Calculated properties

compound  space group  case  theory  calculated smallest direct gap [eV]
Al3As2Sb  Imm2  (001) in-plane biaxial strain of +1%  GGA-PBEsol  1.017
InGaS2  -  sheet  HSE03  3.182